Calculated properties

wurtzite ZnO with Cd on 8.33% of the cation sites (stress-free, one quasi-random Zn44Cd4O48 cell, uniform polarization reversal through the layered hexagonal structure) was studied in r²SCAN+rVV10 (remark: this method missed its lab check; real films switch at far lower fields), where its Ec,int from the path's maximum slope, forward direction equals 17.2 MV/cm and its intrinsic coercive field from max. dE/dP along the path, backward switching equals 17.3 MV/cm.
Within r2SCAN meta-GGA, an In atom (bonded to 5 O; 3.89 Å from the defect) at an O vacancy holding one H (charge +1; as H on metal; the missing O was bonded to 2 In and 1 Ga; nearest metals In at 1.8 Å, In at 2.0 Å, Ga at 2.8 Å, In at 3.6 Å and Ga at 3.7 Å) in amorphous In-Ga oxide (In:Ga = 1:1) (remark: not checked against measurements; a learned potential made the glass; includes a lasting rearrangement of the glass; without the cell's charged background, about 0.2 eV higher per unit of positive charge; with the core hole its sign may differ) is found to have an In 1s binding energy shift in the initial-state approximation, relative to the In mean in the pristine film of 0.09 eV and an initial-state indium 1s core-electron binding energy minus that of the same atom without the defect of 0.00 eV.
Within r²SCAN with HSE06 band edges + a hydrogenic model with r²SCAN's band mass, Al_{i} in w-indium nitride (with chemical potentials relative to the elements of -3.06 eV for Al) (remark: an unsure finite-size correction; a lower state may be missing; not checked against measurements) is found to have an E_f(q = +2, EF = E_VBM) of 1.26 eV, an E_f(q = +1, EF = E_VBM) of 1.92 eV and an E_f(q = 0, EF = E_VBM) of 2.59 eV.
Mo-substituted In2O3 (Ia-3, 6.25% of the In sublattice, dopant concentration 1.9×10²¹ cm⁻³) (periodic array of neutral dopants, site beside 6 O, at the undoped r2SCAN lattice, site symmetry -3, no spin-orbit coupling) was studied in LAK on r²SCAN geometries (remark: the same calculation in HSE06 missed its lab check; another form is close in energy, and other methods may prefer it; dopant states pin the Fermi level, so the carrier count is an estimate), where its increase in the optical gap ΔEg,opt (undoped host, rigid bands, equal electron density) equals 0.358 eV, its Drude effective mass of the dopant-free host with as many conduction electrons, modelled with rigid bands equals 0.267 m_0 and its unscreened plasma energy of the undoped host in the rigid-band approximation at the same electron concentration equals 0.770 eV.
The etch step (*NH)2(*O)SiF + HF(g) → (*NH)2SiF2 + *OH (HF breaking the Si-O back bond; NH in place of two of the site's O neighbours) on (101) surface of α-cristobalite SiO2 with a single-silanol density of 4.9 nm⁻² (1.63 nm² cell) was studied in transition-state theory on rev-vdW-DF2//r²SCAN+rVV10 (remark: r2SCAN+rVV10 missed its lab check on barriers), where its log₁₀ of the barrier-crossing rate (s⁻¹ per free site) from the gas phase at 250 °C and 1 Torr equals -8.0, its log₁₀ of the barrier-crossing rate (s⁻¹ per free site) from the gas phase at 600 °C and 1 Torr equals -3.9, its common logarithm of the rate coefficient in s⁻¹ for crossing the barrier from the adsorbed state at 25 °C equals -15.6, its common logarithm of the rate coefficient in s⁻¹ for crossing the barrier from the adsorbed state at 250 °C equals -3.8 and its common logarithm of the rate coefficient in s⁻¹ for crossing the barrier from the adsorbed state at 600 °C equals 2.5.
The reaction Ru(tmm)(CO)3 → Ru(tmm)(CO)2* + CO (Ru(tmm)(CO)3 = tricarbonyl(trimethylenemethane)ruthenium) at a full inhibitor layer of aniline (bound by aniline + OH* → C6H6N* + H2O; 2.3 per nm²) on hydroxylated monoclinic ZrO2(-111), with 4.5 bridging OH per nm² (1.33 nm² cell) was studied in r²SCAN+rVV10 (remark: not checked against measurements; other bonds change too), where its overall energy change of reaction from isolated reactants to isolated products equals 0.53 eV.
An O atom (bonded to 3 In and 1 Zn at 2.01 to 2.64 Å) in amorphous In-Ga-Zn-O (In:Ga:Zn = 1:1:2) (defect-free, quenched sample 5) was studied in r²SCAN with semicore states (remark: such values missed their lab check; a learned potential made the glass), where its ¹⁷O quadrupolar coupling constant C_Q equals -2.57 MHz.
Within RPBE//rev-vdW-DF2, the reaction C6H6* + O* → cyclo[CCHCHCHCHCH]* + OH* on Ru(10-15) is found to have an activation barrier from reactants adsorbed at infinite separation of 1.69 eV.
The reaction 1/2 H2(g) → H(surface) on Ir(111) surface carrying 7.9 adsorbed hydrogen atoms per nm², with no termination before adsorption (0.76 nm² cell) was studied in rev-vdW-DF2//r²SCAN+rVV10 (remark: r2SCAN+rVV10 missed its lab check), where its mean ΔE_rxn from zero up to this coverage equals -0.45 eV and its mean energy of reaction for raising the coverage from 5.2 per nm² to this value equals -0.39 eV.
Within PBEsol on rescaled r²SCAN geometries, the bound C–vacancy pair, with the vacancy on the Ni site, in Ni2Al3 (P-3m1, No. 164) (C next to 4 Al, including the vacancy's formation, C taken from diamond, removed Ni referred to the pure element) (remark: not checked against measurements) is found to have a dissolution energy neglecting zero-point vibrations of 3.90 eV.
Within r2SCAN meta-GGA, an O atom (bonded to 1 In, 1 Ga and 1 Zn; 3.72 Å from the defect) at an O vacancy holding one H (charge -1; as H on metal; the missing O was bonded to 1 Ga and 2 Zn; nearest metals Zn at 1.6 Å, Zn at 1.7 Å, Zn at 2.1 Å, Zn at 2.2 Å and Zn at 3.3 Å) in amorphous In-Ga-Zn-O (In:Ga:Zn = 1:1:4) (remark: not checked against measurements; a learned potential made the glass; it may ionize in a larger cell; metals trap two of the electrons, and in HSE06 such forms are almost never as stable as charge +1; includes a lasting rearrangement of the glass; without the cell's charged background, about 0.2 eV higher per unit of positive charge; with the core hole its sign may differ) is found to have an O 1s binding energy shift in the initial-state approximation, relative to the O mean in the pristine film of -0.16 eV and an initial-state oxygen 1s core-electron binding energy minus that of the same atom without the defect of 0.05 eV.
lanthanum-doped Hf0.5Zr0.5O2 in the polar Pca2_1 phase, La on 6.25% of cation sites with compensating V_O on 1.56% of O sites ((111) film at +3% biaxial strain, one quasi-random Hf15Zr15La2O63 cell, uniform polarization reversal with oxygen crossing the cation planes, through Pbcm) was studied in DFT-LDA (remark: the same calculation in r2SCAN+rVV10 missed its lab check; real films switch at far lower fields), where its Ec,int from the path's maximum slope, forward direction equals 19.7 MV/cm and its intrinsic coercive field from max. dE/dP along the path, backward switching equals 18.4 MV/cm.
The coherent twin boundary with (111) as the twin plane in silicon carbide (SiC) (F-43m, No. 216) (a rotation twin, under 2% tensile biaxial strain in the plane) was studied in PBEsol on r²SCAN geometries (remark: not checked against measurements), where its planar fault energy equals -2.0 mJ/m².
the aqueous cleavage of the Si-H bond of SiHF2-H by OH⁻ (3 further explicit waters, etchant at 1 mol/L, associative path) was studied in r²SCAN-D4/SMD//B3LYP-D4 (remark: this method missed its lab check), where its relative Gibbs energy of the pre-reactive complex (25 °C, separated reactants as zero) equals 28.4 kJ/mol, its relative Gibbs energy of intermediate 1 (adduct, 25 °C, separated reactants = 0) equals -56.7 kJ/mol, its Gibbs free energy of TS2 (Si–H bond cleavage) relative to the separated reactants at 25 °C equals 6.5 kJ/mol, its relative free energy of the bond-cleaved second intermediate bearing a new group on its center (25 °C, sum of isolated reactants set to zero) equals -1.0 kJ/mol and its ΔGPC relative to isolated reactants (T = 25 °C) equals -150.9 kJ/mol.
the aqueous cleavage of the Zr-O bond of Zr(OH)3-OSi(OH)3 (a cluster model of a silicate of Zr) by HF2⁻ (3 further explicit waters, etchant at 1 mol/L, a path on which the metal first binds the new group) was studied in PBE0-D3(BJ)/SMD//B3LYP-D4 (remark: this method missed its lab check; the metal has fewer neighbors than in many solids, so may react far more easily than its film; the metal may hold too few waters; ωB97M-V's barriers on metals are below measured ones; forms with a further bridge, which can be much lower, were left out), where its largest free energy barrier at 25 °C measured from the reactants or any preceding minimum equals 47.0 kJ/mol and its log10(k_Eyring/s⁻¹) per bond at 25 °C with 1 mol/L etchant equals 4.6.
V_{Al} in alpha-alumina (R-3c, No. 167) (charge +3, spin 2, about C1 symmetry, nucleus: O with 3 Al at 1.88 to 1.96 Å, with the most spin, mean of 3 alike) was studied in r²SCAN on HSE06 geometries (remark: a lower, rearranged state exists; the state is in doubt; the ground state is unsure), where its quadrupolar coupling constant χ of oxygen-17 equals -11.3 MHz and its spin-up minus spin-down electron count in the atom's Voronoi cell equals 0.728 electrons.
Ga-doped layered hexagonal Al0.75Sc0.25N (16.7% of cation sites, layers held flat) (clamped to the wurtzite phase's (0001) plane at -3% biaxial strain, one quasi-random Al28Sc12Ga8N48 cell) was studied in r²SCAN+rVV10, where its mean net Bader charge of Al equals 2.51 e, its mean net Bader charge of Ga equals 1.68 e, its mean net Bader charge of Sc equals 1.85 e and its mean net Bader charge of N equals -2.21 e.
CaZn2Si2 (I4/mmm, No. 139) (r2SCAN structure) was studied in HSE06 hybrid DFT, where its ballistic-limit conductance per cross-sectional area, current crossing the (001) plane equals 0.229 ×10¹⁵ S/m², its ballistic-limit conductance per cross-sectional area, current crossing the (100) plane equals 0.296 ×10¹⁵ S/m², its ballistic-limit conductance per cross-sectional area, current crossing the (110) plane equals 0.290 ×10¹⁵ S/m², its ballistic-limit conductance per cross-sectional area, current crossing the (101) plane equals 0.293 ×10¹⁵ S/m² and its ballistic-limit conductance per cross-sectional area, current crossing the (111) plane equals 0.289 ×10¹⁵ S/m².
Within r²SCAN+rVV10, a gain peak (mostly the antisymmetric N-C stretch of CH3 bonded to N) in the infrared difference spectrum (after less before, reacting groups only, field normal to the surface, 20 cm-1 line width) of the step Si-H* + Hf(NMe2)4 → Si-Hf(NMe2)3* + HNMe2 on H:Si0.5Ge0.5(100)-2×1 with both atoms of every dimer singly H-terminated (1.2 nm² cell) (remark: one random arrangement of the alloy; the product may have lower forms) is found to have a harmonic vibrational frequency of 1180 cm^-1.
H interstitial defect in a low-density amorphous InGaZnO4 network (5.24 g cm⁻³) (charge +1, as a hydroxyl whose O is bonded to Ga at 1.86 Å, Ga at 1.93 Å, with the next O 1.76 Å from H) was studied in r2SCAN meta-GGA (remark: a learned potential made the glass; this method's wavenumbers just missed their lab check), where its harmonic ν(O-H) equals 3109 cm^-1, its r(O–H) equals 0.997 Å and its net Bader charge of H equals 0.64 e.
O substituting for Te beside an empty Te site in the other Te sublayer of an unsupported 2H-MoTe2 monolayer was studied in r²SCAN+rVV10 (remark: not checked against measurements), where its formation energy for charge state q = 0, with μ_Te from solid Te and the other species referenced to O2 gas equals 0.20 eV.
Within r²SCAN + SOC + Boltzmann transport with a constant relaxation time, La7Ni3 (P6_3mc, No. 186) (r2SCAN structure) (remark: the same calculation in r2SCAN missed its lab check on Hall coefficients for a constant mean free path) is found to have an ordinary RH (B ∥ a, B → 0, 295 K) of 3.49 ×10⁻¹⁰ m³/C, a low-field ordinary Hall coefficient RH at 295 K for B ∥ c of -10.7 ×10⁻¹⁰ m³/C and a direction-averaged ordinary low-field Hall coefficient RH at 295 K (negative for electrons) of -1.24 ×10⁻¹⁰ m³/C.
Within HSE06 ΔSCF on r²SCAN+rVV10 geometries, a surface N atom (bonded to 2 H and Si, and to Zr of the adsorbate; donating an H bond to N; level with the adsorbate-free surface's top heavy atom) beside intact adsorbed ZrCl4 on β-Si3N4(0001) with 6.0 NH2 and 6.0 NH per nm² (coverage 0.67 per nm²) (remark: its lab check passed, but had no case like this) is found to have an EB(N 1s) (adsorbate-free surface E_vac = 0, calibrated to one experimental line) of 402.72 eV and a N 1s CLS relative to the substrate component of 2.28 eV.
Within r2SCAN meta-GGA, Ru_{Ti} in titanium trialuminide (Al3Ti) (I4/mmm, No. 139) (D022 structure) is found to have a relaxation volume in a 256-site supercell of -7.4 Å^3, a d_min(defect–Al) of 2.66 Å and a QTAIM charge of the Ru defect atom of -2.61 e.